Calculated properties

We ran PET-OMAD-S+D3(BJ) (machine-learned potential) on Bi_Ti in orthorhombic barium titanium tin oxide Ba2TiSnO6 [No. 38] (1 in every 4 substituted) and found that its substitution energy E_sub is 7.27 eV. We ran PET-OMat-S+D3(BJ) (machine-learned potential) on Sr_K in rhombohedral KLiTaNbO6 [No. 146] (1 in every 4 substituted) and found that its substitution energy E_sub is -2.39 eV. When Se substituting for Sb in Ga3PAsSb [P3m1] (1 in 4) is calculated with PBE (remark: doubtful), the substitution energy E_sub is -0.53 eV. We ran SevenNet-l3i5 (machine-learned potential) on In_Ga in rhombohedral GaAl3PAs3 [No. 160] (1 in every 4 substituted) and found that its substitution energy E_sub is 0.31 eV. When Bi substituting for Se (site 4 of 4) in Hf3Ta2S6Se4 [P3m1] (1 in 12) is calculated with PET-OMAD-S (machine-learned potential) (remark: doubtful: it includes the strain energy of another functional's geometry), the substitution energy E_sub is 2.33 eV. When Ru_Fe in rhombohedral iron nickel arsenide FeNiAs4 [No. 166] (1 in every 4 substituted) is calculated with PBEsol, the substitution energy E_sub is -0.08 eV. We ran LDA on P substituting for S in 1T-HfS2 [P-3m1] (1 in 18) (remark: doubtful: it includes the strain energy of another functional's geometry) and found that its substitution energy E_sub is 2.70 eV. We ran PET-OMAD-S (machine-learned potential) on B_C (site 1 of 3) in trigonal Ge2Si3C3Sn2 [No. 156] (1 in every 9 substituted) and found that its substitution energy E_sub is -0.20 eV.